Calculated properties

compound & space group & theory & density of electronic states g(E) within roughly 0.2 eV on either side of the Fermi level [states/eV per atom] & average vF [10⁵ m/s] \\
\hline
hexagonal TiSn intermetallic & P6_3/mmc & HSE06 & 0.336 & 4.245 \\